Calculated properties

1. Tl₂Se (thallous selenide) (P3̄m1, No. 164): MS2 average volume per atom 30.5 Å³/atom
2. Ga1 Mg1 Ni2 (P4₂/mmc, No. 131): HSE06 hybrid DFT theoretical Eg 0.00 eV
3. ordered Mn₂FeAl₀.₅Ga₀.₅ (Pmmm, No. 47): GGA-PBEsol (remark: doubtful: the average over energy may be far from the value at the Fermi level itself, and can even change the other way) mean density of states in a window of roughly ±0.2 eV centred on EF 0.795 states/eV per atom
4. NiCoGe (P63/mmc): GGA-PBEsol average volume per atom 11.3 Å³/atom
5. BaSnCuSe3 (P21/m), -2% biaxial strain in the (010) plane: HSE06 hybrid DFT theoretical Eg 0.00 eV
6. TiRu5Al4 (P4/mmm): r2SCAN meta-GGA mean density of states in a window of roughly ±0.2 eV centred on EF 0.713 states/eV per atom
7. Mg2 S4 Si1 (P3̄m1, No. 164), -2% uniaxial deformation along [112̄0]: DFT-LDA theoretical minimum direct energy gap 2.085 eV
8. Co1 Lu1 (Pm3̄m, No. 221): PET-OMat-S (machine-learned potential) (remark: without LO-TO splitting) highest Γ-point phonon frequency 159 1/cm
9. BaPbZn2O2S2 (P3m1): rev-vdW-DF2 E_form -1.49 eV/atom
10. Cr1 Ir3 (Pm3̄m, No. 221): r2SCAN meta-GGA elastic Debye temperature θD 463.3 K
11. C2 Mg1 N2 Se2 (P2₁/c, No. 14), under 3 GPa pressure: HSE06+BSE binding energy E_bind of the lowest momentum-direct exciton 0.551 eV, RI at 589 nm (incl. excitons) 2.296
12. F1 O2 Pt1 (C222₁, No. 20): HSE06 hybrid DFT (remark: doubtful: it relaxed to a cell whose proportions differ from the given one's by over 8%) average volume per atom 17.6 Å³/atom
13. C₄H₆I₂N₂Zn (Cmcm, No. 63): HSE06+D3(BJ) theoretical minimum direct energy gap 5.082 eV
14. Ir8 Zr1 (I4/mmm, No. 139): MACE-MPA-0 (machine-learned potential) average volume per atom 15.0 Å³/atom
15. Fe1 Ru6 W1 (P4/mmm, No. 123), shear strain of +2.25% between the [001] and [110] directions: HSE06 hybrid DFT (remark: not the ground state) net magnetization 0.00 μB per atom
16. Hf3 Li1 O6 (Cm, No. 8), at the lattice parameters of LiTi₃O₆: r2SCAN meta-GGA theoretical Eg 0.00 eV
17. ordered LiTa₀.₇₅Nb₀.₂₅O₃ (Im3̄m, No. 229): GGA-PBEsol E_form -2.60 eV/atom
18. Sc3VRu4 (R-3m), -0.75% biaxial strain in the (0001) plane: OFR2 mean density of states in a window of roughly ±0.2 eV centred on EF 0.580 states/eV per atom
19. Ba1 Ga2 Ir1 (Cmcm, No. 63): r2SCAN meta-GGA (remark: doubtful) mean density of states in a window of roughly ±0.2 eV centred on EF 0.469 states/eV per atom
20. Mo1 Ni7 (P6̄m2, No. 187): EAM (force field) average volume per atom 11.5 Å³/atom
21. Mn1 Pd1 Pt1 Te6 (P312, No. 149): BLYP net magnetization 0.30 μB per atom
22. epsilon-iron monosilicide: DFT-LDA (remark: doubtful: the pseudopotential, basis or grid may have caused an error) R at 589 nm 40.24 %, index of refraction at 589 nm 3.760, extinction coefficient at 589 nm 1.584, index of refraction at 193 nm 3.504, extinction coefficient at 193 nm 1.764
23. Au8 Ni1 (I4/mmm, No. 139), -1% uniaxial deformation along [100]: r2SCAN meta-GGA cell parameter along the c axis 4.050 Å, density ρ 17.94 g cm⁻³, average nearest-neighbor distance 2.808 Å, minimum first-shell distance around Au 2.779 Å, longest Au–X distance (X = first-shell neighbor) 2.994 Å, ⟨ε⊥⟩ 0.443 %
24. Cr1 F6 Hf1 (I4/mmm, No. 139), collinear AFM, moments changing sign from one (001) plane to the next: HSEsol maximum site-projected spin moment 3.757 Bohr magnetons